Calculated properties

compound; space group; case; theory; remark; result
α-quartz SiO2; P3221; vacancy of O next to interstitial H, charge -1; r2SCAN; -; "average partial charge from Bader analysis of 2 oxygen atoms 3.1 Å away from the defect center -1.62 e; Q_Si (Bader, single atom at r = 3.1 Å from the defect centre) 3.22 e; Q_Si (Bader, single atom at r = 3.2 Å from the defect centre) 3.23 e; Q_O (Bader, single atom at r = 3.2 Å from the defect centre) -1.62 e; Q_O (Bader, single atom at r = 3.3 Å from the defect centre) -1.62 e; Q_O (Bader, single atom at r = 3.5 Å from the defect centre) -1.62 e"
amorphous InGaZnO4; -; "O atom (bonded to 2 In, 1 Ga and 1 Zn; 3.25 Å from the defect) at an O vacancy holding one H (charge +1; as H on metal; the missing O was bonded to 1 Ga and 3 Zn; nearest metals Zn at 1.8 Å, Zn at 1.9 Å, Zn at 2.6 Å, Ga at 3.0 Å and In at 3.4 Å)"; r2SCAN; "not checked against measurements; a learned potential made the glass; without the cell's charged background, about 0.2 eV higher per unit of positive charge; with the core hole its sign may differ"; "initial-state contribution to the O 1s binding energy shift from the average over O atoms in the defect-free film 0.54 eV; O 1s binding energy shift without final-state effects, relative to the same atom in the absence of the defect 0.03 eV"